## NiCrAs (P-62m, hexagonal), no spin
r2SCAN results
density: 8.41 g/cm³
cohesive energy: 3.67 eV/atom
states at Fermi level: 1.10 per eV per atom

## AlCu3S4 (Pmn2_1, orthorhombic)
r2SCAN+rVV10 results
volume: 17.7 Å³ per atom

## BeCoSe2O6 (P2_1, monoclinic)
r2SCAN+U results
net magnetic moment: 0.00 μB per atom

## Mn3SiO8 (P2, monoclinic)
r2SCAN+U results
net magnetic moment: 0.00 μB per atom

## CsLuSnS4 (P21)
r2SCAN+rVV10 results
volume: 28.3 Å³ per atom

## CdZr3 (P6_3/mmc, hexagonal)
r2SCAN results
shear modulus: 41 GPa
Young's modulus: 107 GPa

## TaKS3 (Cmc2_1, orthorhombic)
a fit to the RPA's screening (on r2SCAN's bands) results
inverse range of the screening: 1.22 Å⁻¹

## KCuF4 (I4/mcm)
HSE06 results
calculated least direct gap: 3.44 eV

## ReO3Br (Cm, monoclinic), compare: mixture
RPBE results
volume in RPBE: 36.55 Å³ per atom
formation energy in RPBE: -1.321 eV per atom

## KAuF4 (Pm-3m)
r2SCAN results
formation energy: -1.91 eV per atom

## CuIrLaGe2 (P4/nmm, tetragonal)
PBE results
density: 9.42 g/cm³
cohesive energy: 5.17 eV/atom
states at Fermi level: 0.51 per eV per atom

## Os3MoNb4 (Im-3m, cubic)
PBE results
bulk modulus: 258 GPa

## Fe2CoK2O6 (C222, orthorhombic)
r2SCAN+U results
formation energy: -1.44 eV per atom

## V5Fe3O12 (R3, rhombohedral)
r2SCAN+U results
volume: 10.2 Å³ per atom

## TaPbSrTlO6 (R3, rhombohedral)
r2SCAN results
density: 9.01 g/cm³
cohesive energy: 5.40 eV/atom

## lithium borofluoride (Cc, monoclinic)
r2SCAN results
bulk modulus: 5 GPa

## PbPtCa (P4/nmm, tetragonal)
r2SCAN results
formation energy: -0.56 eV per atom

## Cu3CsSe2 (C2/m, monoclinic)
r2SCAN+rVV10 results
net magnetic moment: 0.00 μB per atom

## Sn2ZrS6 (P-31m, trigonal)
HSE06 results
calculated band gap: 1.42 eV

## AuRh3Mn4 (I4/mmm, tetragonal)
r2SCAN results
formation energy: -0.42 eV per atom

## BeTlF4 (P-3, trigonal)
r2SCAN results
calculated least direct gap: 3.34 eV

## La2MnCrO6 (P21/c)
r2SCAN results
formation energy: -3.09 eV per atom

## ammonium chloride (P-43m, cubic)
PBE results
calculated least direct gap: 4.90 eV

## Al2Ru (I4/mmm, tetragonal)
PBEsol results
formation energy: -0.66 eV per atom